DFT results

According to r2SCAN+rVV10, ordered GeTe0.5Se0.5 (R3m) has a centre of gravity of the occupied Te 5p states with respect to the top of the valence band of -3.78 eV, a number of electrons in occupied 4p states per Se atom of 4.3 and a centre of gravity of the occupied Se 4p states with respect to the top of the valence band of -3.54 eV.
According to r2SCAN+rVV10, Rb2PbTe2 (P21/c) has a centre of gravity of the occupied Te 5s states with respect to the top of the valence band of -10.14 eV, a number of electrons in occupied 5p states per Te atom of 4.9 and a centre of gravity of the occupied Te 5p states with respect to the top of the valence band of -1.51 eV.
At the r2SCAN+U level, Cs2NaUBr6 (Fm-3m) shows a centre of gravity of the occupied Br 4p states with respect to the top of the valence band of -3.42 eV.
According to r2SCAN+rVV10, PuBrCl3 (Cmcm) has a centre of gravity of the occupied Cl 3p states with respect to the top of the valence band of -2.30 eV.
At the r2SCAN+rVV10 level, Tl2Ag2GeTe4 (Fmm2) shows a centre of gravity of the occupied Ge 4s states with respect to the top of the valence band of -9.48 eV, a number of electrons in occupied 4p states per Ge atom of 2.5, a number of electrons in occupied 5s states per Te atom of 1.8, a centre of gravity of the occupied Te 5s states with respect to the top of the valence band of -11.07 eV, a number of electrons in occupied 5p states per Te atom of 4.4 and a centre of gravity of the occupied Te 5p states with respect to the top of the valence band of -2.48 eV.
At the r2SCAN+rVV10 level, Cs3Pb2SnCl9 (P-3m1) shows a centre of gravity of the occupied Sn 5s states with respect to the top of the valence band of -5.40 eV, a number of electrons in occupied 5p states per Sn atom of 1.4, a number of electrons in occupied 3p states per Cl atom of 5.6 and a centre of gravity of the occupied Cl 3p states with respect to the top of the valence band of -3.61 eV.
According to r²SCAN, Ag5BiS4 (Pmmn) has a centre of gravity of the occupied S 3p states with respect to the top of the valence band of -3.36 eV.
At the r2SCAN+rVV10 level, La9Sb16Br3 (P63/m) shows a centre of gravity of the occupied Sb 5p states with respect to the top of the valence band of -2.24 eV, a number of electrons in occupied 4p states per Br atom of 5.3 and a centre of gravity of the occupied Br 4p states with respect to the top of the valence band of -4.00 eV.